Calculated properties

Within optB88-vdW//rev-vdW-DF2, an adlayer of Cp on Si/Ti-terminated C54-TiSi2(131) (axes a < b < c) (1.84 nm² cell) (remark: not checked against measurements) is found to have an average formation energy per adsorbate at a coverage of 0.5 nm⁻², relative to gas-phase CH4 and H2 of 3.79 eV, an average formation energy per adsorbate at a coverage of 1.1 nm⁻², relative to gas-phase CH4 and H2 of 3.79 eV, an average formation energy per adsorbate at a coverage of 1.6 nm⁻², relative to gas-phase CH4 and H2 of 3.85 eV, an average formation energy per adsorbate at a coverage of 2.2 nm⁻², relative to gas-phase CH4 and H2 of 4.01 eV, an average formation energy per adsorbate at a coverage of 2.7 nm⁻², relative to gas-phase CH4 and H2 of 4.29 eV and an average formation energy per adsorbate at a coverage of 3.3 nm⁻², relative to gas-phase CH4 and H2 of 4.53 eV.
Within G0W0@ωB97X-D3(BJ)//ωB97X-D3(BJ), gaseous nOctSH (name: 1-octanethiol) is found to have a negative of the energy of occupied level 7 relative to vacuum, counted from the highest, degenerate levels grouped of 12.4 eV, a negative of the energy of occupied level 8 relative to vacuum, counted from the highest, degenerate levels grouped of 12.9 eV, a negative of the energy of occupied level 9 relative to vacuum, counted from the highest, degenerate levels grouped of 12.9 eV, a negative of the energy of occupied level 10 relative to vacuum, counted from the highest, degenerate levels grouped of 13.2 eV, a negative of the energy of occupied level 11 relative to vacuum, counted from the highest, degenerate levels grouped of 13.9 eV and a negative of the energy of occupied level 12 relative to vacuum, counted from the highest, degenerate levels grouped of 14.6 eV.
Within PBEsol, random substitution of cobalt by zinc in cobalt disilicide (Fm-3m) (Co-site fraction 17%, overall site fraction 5.8/100) is found to have a d_min(Zn–Zn) of 3.72 Å, a shortest Zn–Co distance of 3.73 Å, a shortest Zn–Si distance of 2.38 Å, a d_min(Co–Co) of 3.76 Å, a shortest Co–Si distance of 2.20 Å and a d_min(Si–Si) of 2.52 Å.
rock salt ZnO with Na on 8.33% of the cation sites and Ga on 8.33% of the cation sites (stress-free, one quasi-random Zn40Na4Ga4O48 cell) was studied in r2SCAN+rVV10 (remark: not checked against measurements), where its unit-cell dimension a equals 4.265 Å.
single Cd atom on free-standing ML 1T-SnS2 with a top-bottom S vacancy pair at the shortest possible separation (at the relaxed adatom position) was studied in r2SCAN+rVV10, where its Bader effective charge of Cd, positive for electron loss equals 0.55 e, its Hirshfeld magnetic moment of Cd equals 0.00 μB, its total spin magnetic moment equals 0.0 μB, its shortest Cd-S distance equals 2.63 Å and its shortest Cd-Sn distance equals 2.90 Å.
gaseous GeOF (name: fluorooxogermanium) was studied in ωB97M-V//ωB97X-D3(BJ) (remark: spin-contaminated), where its proportion of Ge 4s character in the vertically ionised molecular orbital equals 43 %, its proportion of Ge 4p character in the vertically ionised molecular orbital equals 20 %, its proportion of O 2p character in the vertically ionised molecular orbital equals 17 %, its proportion of F 2p character in the vertically ionised molecular orbital equals 16 %, its fraction of the orbital vacated by vertical ionization not spanned by the occupied free-atom shells equals 4 % and its RMS radius of the vertically ionized orbital equals 1.6 Å.
An N atom (bonded to 2 C and Zr; one of 2 alike) of intact adsorbed ZrCp(NMe2)3 on (2×2)-O_hcp/Ru(0001) at θ_O = 0.25 (adsorbed at a surface density of 0.99 × 10¹⁴ per cm²) was studied in RPBE ΔSCF on r2SCAN+rVV10 geometries (remark: not checked against measurements; the hole is probably overscreened in this small cell), where its core-level N 1s binding-energy shift (relative to N bonded to 2 C and Zr in gaseous ZrCp(NMe2)3, a mean over 3 such atoms, after adding the adsorbate-free surface's work function) equals -0.05 eV.
the transition state of the gas-phase protolysis Ti(N(CH3)2)3Cp + HCOOH → Ti(N(CH3)2)2(HCOO)Cp + HN(CH3)2 (step 2 of 2 on the singlet surface) was studied in ωB97X-D3(BJ), where its unsigned imaginary frequency ν_i equals 77 cm^-1 and its q_Hirshfeld (first reactant fragment) equals 0.41 e.
interstitial molecular O2 in amorphous In-Ga-Zn-O with In:Ga:Zn of 5:1:3 (mean over sites next to voids) was studied in DD-PBE0 (remark: a learned potential made the glass; not checked against measurements, and a related check on crystals missed), where its U_eff equals 0.53 eV.
Al0.75Sc0.25N in the NaCl (B1) structure containing 8.33% magnesium and 8.33% silicon on the metal sites (zero stress, one Al28Sc12Si4Mg4N48 special quasirandom structure (SQS)) was studied in HSE06 on r2SCAN+rVV10 geometries (remark: not checked against measurements), where its valence band offset relative to the wurtzite phase (anion-aligned) equals 0.71 eV and its LUMO level relative to the wurtzite phase's LUMO, aligned at the anions equals -0.33 eV.
water attack on cluster-modeled SiO2 (Si(OSiH3)F2-OSiH3) with Si-O bond rupture in aqueous solution (no explicit water beyond the model, etchant concentration 1 mol·L⁻¹, direct mechanism, no adduct formed) was studied in ωB97M-V/C-PCM//B3LYP-D4 (remark: this method missed its lab check; the change with temperature is unreliable), where its base-10 logarithm of the per-bond Eyring rate (s⁻¹) in neat water at 80 °C equals -6.9 and its base-10 logarithm of the per-bond Eyring rate (s⁻¹) in neat water at 160 °C equals -4.2.
Within PBEsol ΔSCF on r2SCAN+rVV10 geometries, a surface O atom (bonded to H and 3 Mg, and to Ga of the adsorbate; donating 2 H bonds to O; 0.3 Å above the adsorbate-free surface's top heavy atom) beside intact adsorbed GaMe3 on hydroxylated MgO(111), with 13.1 bridging OH per nm² (coverage 1.09 per nm²) (remark: its lab check passed, but had no case like this) is found to have an O 1s binding energy (referenced to the vacuum level of the adsorbate-free surface, calibrated to one measured line) of 534.43 eV and an E_B(O 1s) − E_B(substrate O 1s) of 2.07 eV.